DFT results

3-layer stack of InSe in AbbA BccB AbbA stacking, sites lettered from the bottom, anions in capitals, doped by two symmetric gates, carriers at 300 K, atoms held fixed; LDA (remark: not checked against measurements); share of the carriers on layer 1 from the bottom with 3×10¹³ holes per cm² 0.28; share of the carriers on layer 2 from the bottom with 3×10¹³ holes per cm² 0.44; share of the carriers on layer 3 from the bottom with 3×10¹³ holes per cm² 0.28; share of the carriers on layer 1 from the bottom with 1×10¹³ holes per cm² 0.27; share of the carriers on layer 2 from the bottom with 1×10¹³ holes per cm² 0.47; share of the carriers on layer 3 from the bottom with 1×10¹³ holes per cm² 0.27